- Ta₃YN₆ (No. 11), conduction electrons: r2SCAN + SOC (remark: The undoped crystal's own electrons and holes change the coefficient by 10 μV/K or more up to 10¹⁸ per cm³ at 900 K, and the second set's often at heavier doping and lower temperature too. Those values hang on the gap, and on giving electrons and holes the same relaxation time. r2SCAN usually makes a gap too narrow. HSE06 gives these bands a gap of 1.29 eV) Seebeck coefficient at 900 K (doping 1e+18 per cm³) -326 μV/K, Seebeck coefficient at 900 K (doping 1e+19 per cm³) -410 μV/K, Seebeck coefficient at 900 K (doping 1e+20 per cm³) -225 μV/K, Seebeck coefficient at 900 K (doping 1e+21 per cm³) -55 μV/K
- Sr2Mg(BO3)2 (C2/m), holes: r2SCAN + SOC Seebeck coefficient at 900 K (doping 1e+18 per cm³) 779 μV/K, Seebeck coefficient at 900 K (doping 1e+19 per cm³) 581 μV/K, Seebeck coefficient at 900 K (doping 1e+20 per cm³) 383 μV/K, Seebeck coefficient at 900 K (doping 1e+21 per cm³) 189 μV/K
- BeCdS₂ (No. 115), conduction electrons: HSE06 + SOC Seebeck coefficient at 900 K (doping 1e+18 per cm³) -463 μV/K, Seebeck coefficient at 900 K (doping 1e+19 per cm³) -269 μV/K, Seebeck coefficient at 900 K (doping 1e+20 per cm³) -107 μV/K
- RhPO₄ (No. 74), conduction electrons: HSE06 + SOC Seebeck coefficient at 900 K (doping 1e+18 per cm³) -752 μV/K, Seebeck coefficient at 900 K (doping 1e+19 per cm³) -554 μV/K, Seebeck coefficient at 900 K (doping 1e+20 per cm³) -355 μV/K, Seebeck coefficient at 900 K (doping 1e+21 per cm³) -155 μV/K
- Ti₅Na₄O₁₂ (No. 12), conduction electrons: r2SCAN + SOC (remark: The electrons are so heavy that they may hop rather than move in bands, which the calculation assumes) Seebeck coefficient at 900 K (doping 1e+18 per cm³) -844 μV/K, Seebeck coefficient at 900 K (doping 1e+19 per cm³) -646 μV/K, Seebeck coefficient at 900 K (doping 1e+20 per cm³) -447 μV/K, Seebeck coefficient at 900 K (doping 1e+21 per cm³) -250 μV/K
- NASICON-type AgSn₂P₃O₁₂, conduction electrons: r2SCAN + SOC Seebeck coefficient at 900 K (doping 1e+18 per cm³) -525 μV/K, Seebeck coefficient at 900 K (doping 1e+19 per cm³) -328 μV/K, Seebeck coefficient at 900 K (doping 1e+20 per cm³) -149 μV/K
- Ca₂SrPN (No. 123), conduction electrons: r2SCAN + SOC (remark: The undoped crystal's own electrons and holes change the coefficient by 10 μV/K or more up to 10¹⁸ per cm³ at 900 K, and the second set's often at heavier doping and lower temperature too. Those values hang on the gap, and on giving electrons and holes the same relaxation time. r2SCAN usually makes a gap too narrow. HSE06 gives these bands a gap of 1.17 eV) Seebeck coefficient at 900 K (doping 1e+18 per cm³) -420 μV/K, Seebeck coefficient at 900 K (doping 1e+19 per cm³) -339 μV/K, Seebeck coefficient at 900 K (doping 1e+20 per cm³) -169 μV/K
- Al₂BaSi₂ (No. 62), conduction electrons: r2SCAN + SOC (remark: The undoped crystal's own electrons and holes change the coefficient by 10 μV/K or more up to 10²⁰ per cm³ at 300 K, up to 10²⁰ at 600 K and up to 10²⁰ at 900 K, and the second set's often at heavier doping and lower temperature too. Those values, of which some even have their sign reversed, hang on the overlap, and on giving electrons and holes the same relaxation time. r2SCAN can close a real gap. HSE06 gives these bands no gap) Seebeck coefficient at 900 K (doping 1e+18 per cm³) -14 μV/K, Seebeck coefficient at 900 K (doping 1e+19 per cm³) -16 μV/K, Seebeck coefficient at 900 K (doping 1e+20 per cm³) -31 μV/K, Seebeck coefficient at 900 K (doping 1e+21 per cm³) -49 μV/K